DFT results

HSE06 run on an N vacancy with added 2 H near the interface of Si3N4 on the polar faces of Al0.25Ga0.75N, 1.2 Å into the amorphous Si3N4 from interface 1, the metal face, (0001), of Al0.25Ga0.75N against Si3N4 (remark: one site in one model; shallow levels aren't counted; the defect moves or rebonds away from this site) finished: charge state with minimum formation energy at the Al0.25Ga0.75N VBM = 3 e, equilibrium charge state with EF at the conduction band edge of Al0.25Ga0.75N = -1 e
HISS run on Ga-site vacancy close to the interface of SiO2 on the polar Al0.25Ga0.75N faces, depth 3.2 Å into Al0.25Ga0.75N from interface 1 (metal-face Al0.25Ga0.75N(0001)/SiO2 interface), bonded to 4 N (remark: one site in one model; shallow levels aren't counted; a broken-symmetry spin state) finished: charge state with minimum formation energy at the Al0.25Ga0.75N VBM = 1 e, equilibrium charge state with EF at the conduction band edge of Al0.25Ga0.75N = -3 e